First-principles data

wurtzite gallium nitride, (Fᵢ–V_Ga) defect complex, charge -1, spin 1/2, about C1 symmetry, nucleus: Ga with 4 N at 1.93 to 1.95 Å, 1.93 Å from the atom with the most spin; PBEsol on HSE06 geometries (remark: the sign means little, as η is near 1); ⁶⁹Ga quadrupole coupling constant: 8.46 MHz